α-cristobalite SiO2(101) with 4.9 single silanols per nm², reaction O-AlMe(OiPr)* + NH3 → O-AlMe(NH2)* + iPrOH (co-reactant's ligand exchange; following O-H* + AlMe2(OiPr) → O-AlMe(OiPr)* + CH4; the grafted Al is bonded to one O and one OH of the surface), 1.63 nm² cell by transition-state theory on RPBE//r2SCAN+rVV10 (remark: r2SCAN+rVV10 missed its lab check on barriers) => log10 of the first-order rate constant in s⁻¹ for barrier crossing from the adsorbed state at 300 °C 5.3, log10 of the first-order rate constant in s⁻¹ for barrier crossing from the adsorbed state at 400 °C 6.3